Simulation summary

Compound & Symmetry & Case & Theory & Remark & Surface formation energy [J/m^2] \\
\hline
VPd(100) slab & P4/nmm & 18.3 Å thick & r2SCAN & doubtful: a missing or small moment may come from starting with too little spin, or none & 2.22 \\
TaZn8(100) slab & I4/mmm & 8.2 Å thick & r2SCAN+SOC & doubtful: it includes the strain energy of another functional's geometry & 0.97 \\